Computed values

According to DFT (PBEsol), GB self-diffusion in hcp Ti (along the (10-12)[1-210] symmetric tilt GB) (remark: the same calculation in r2SCAN missed its lab check) has a formation energy E_f of the Ti self-interstitial defect of 1.52 eV.